First-principles data

DFT (r2SCAN) predicts that monoclinic LaLuNb₂O₈ (space group Cm) (-1% biaxial strain in the (001) plane) (remark: without LO-TO splitting) has an ω_max(Γ) of 863 1/cm.
hybrid DFT (HSE06) gives trigonal Cu₂AgSn₂ (space group P-3m1) a volume per atom of 19.1 Å3/atom.
Hartree-Fock gives rhombohedral CdZn₂In₂O₆ (space group R3m) (at 10 GPa) a calculated direct gap Eg,dir of 10.53 eV.
DFT (r2SCAN) gives L21 TiCu₂Al (+1% biaxial strain in the (110) plane) a lowest optical-branch frequency at the BZ center (negative for an imaginary mode) of 134.1 1/cm.
DFT (PBEsol) predicts that tetragonal MgTiRu₂ (space group P4/mmm) (on the lattice of MgVRu2) has an electronic DOS in a window of about ±0.2 eV centered on the Fermi energy of 0.941 states/eV per atom, an average Fermi velocity of 3.881 10⁵ m/s, a direction-averaged Drude plasma frequency of 6.322 eV, an unscreened plasma energy in the basal plane of 6.449 eV, an intraband plasma frequency ωp (E ∥ c) of 6.062 eV and a ρ0λ averaged over transport directions of 6.751 10⁻¹⁶ Ω m².
EV93 gives tetragonal Mg₄SSe₂Te (space group P-4m2) (+0.8% uniaxial strain along [110]) an orientationally averaged electronic relative permittivity εr,∞ of 4.384 and a n∞ (orientational average) of 2.094.
hybrid DFT (HSE06) predicts that trigonal ZnIr₂Sn₂ (space group P-3m1) (on the lattice of MgIr2Sn2) has a lowest optical-branch frequency at the BZ center (negative for an imaginary mode) of 65.27 1/cm.
DFT (r2SCAN) gives tetragonal NiCu₄ (space group I4/m) (on the lattice of TiCu4) a mean NN distance of 2.578 Å and a mean distance between the nickel site and the 12 closest atoms of 2.588 Å.